Computed values

MgCdZn$_{3}$Te$_{5}$(010) surface [Cm, monoclinic], 4.4-Å-thick slab
functional: DFT-HSE06
surface energy σ: 0.22 J/m2